| Crystal | Case | Theory | Smallest Ge–Cl separation [angstrom] | Ge–P distance [angstrom] |
|---|---|---|---|---|
| gaseous GeCl2(PH3)⁻ | doublet, in loosely held pieces, anion of: dichloro(phosphine)germanium | ωB97X-D3(BJ) | 2.311 | 3.602 |